a-HfO2 (6.7 OH/nm²), (cyclopentadienyl)tris(dimethylamido)zirconium adsorbed on a full inhibitor layer of (dimethylamino)trimethylsilane (bound by SiMe3(NMe2) + H* → SiC3H9* + C2H7N; 2.5 per nm²), supercell area of 1.19 nm² / transition-state theory on rev-vdW-DF2//r²SCAN+rVV10 (remark: not checked against measurements; one patch of a glass that a learned potential made; with estimated vibrations) / log10 of the rate constant for non-dissociative desorption in s⁻¹ at 150 °C 12.3